crystal; symmetry; expt.; theory; bulk elastic modulus [GPa]
YZn4Ga2; Cmmm; -; PET-MAD-S 1.6 (machine-learned potential); 80
magnesium orthogermanate; No. 148; Mg2GeO4 (phase not stated): bulk modulus 179 GPa; rigid-ion Morse (force field); 105